Calculated properties

| Crystal | Case | Method | Remark | Bond distance R(O–S) [Å] | Distance from adsorbate O to the bonded surface Si atom [Å] | z coordinate relative to the highest non-hydrogen atom of the slab without adsorbate [Å] |
|---|---|---|---|---|---|---|
| Si(100)-(2×1), with one OH and one H on each dimer, and every OH on the same side of the row | O atom (in O2S; bonded to S, and to Si of the surface; one of 2 alike) of reacted SO2 (inserted into a surface Si-Si bond), coverage 0.85 per nm² | r2SCAN+rVV10 | the surface is metastable, as it has a lower form; other products may be lower | 1.62 | 1.69 | 0.0 |